clean Ge(001)-2x1, reaction SnCl2(g) → SnCl2* (addition to dangling bonds; the Sn atom bridges the two sites) at neighbouring atoms of two dimers in one row (bare Ge and bare Ge), surface cell area 2.56 nm² | r2SCAN+rVV10 (remark: other bonds change too) | zero-point correction to the reaction energy (from the separated reactants to the product) 0.03 eV